First-principles data

Ir3MnN (space group Pm-3m), on the lattice of Ir3CdN / PW91 / DOS near E_F (about ±0.2 eV) 0.921 states/eV per atom / degree of spin polarisation around E_F -4.61 % / largest atomic spin magnetic moment 3.972 Bohr magnetons
AuCu3Ge4 (space group P2/m, no. 10), -3% uniaxial deformation along [100] / LDA / DOS near E_F (about ±0.2 eV) 0.335 states/eV per atom